Calculated properties

When Tl3SiTe3 (R-3) is calculated with hybrid DFT (HSE06), the theoretical band gap is 1.64 eV.